compound & space group & theory & electron-phonon coupling constant λ (r2SCAN) \\
\hline
LiLa2Mg3 & R-3m, #166 & linear response in r2SCAN & 0.73 \\
Pd16S7 & I-43m, #217 & linear response in r2SCAN & 0.56 \\
SrGaSn & P3m1, #156 & linear response in r2SCAN & 0.96 \\
Ac3ThBi4 & C2/m, #12 & linear response in r2SCAN & 0.18 \\
CaTaN2 & R-3m & linear response in r2SCAN & 1.22 \\
La4Sb3 & I4/mmm & linear response in r2SCAN & 1.02 \\
BaPb & Cmcm, #63 & linear response in r2SCAN & 0.18 \\
NbW2C3 & P-6m2, #187 & linear response in r2SCAN & 0.53 \\
WRhPt & Imm2, #44 & linear response in r2SCAN & 0.42 \\
ScNbC2 & R-3m, #166 & linear response in r2SCAN & 0.29 \\
LaBi2 & Cmce, #64 & linear response in r2SCAN & 0.34 \\
Sc3Si5 & P-62m, #189 & linear response in r2SCAN & 0.51 \\
TlCu4TeSe2 & P4/mmm, #123 & linear response in r2SCAN & 0.16 \\
ZrNbGe & I4/mmm, #139 & linear response in r2SCAN & 0.35 \\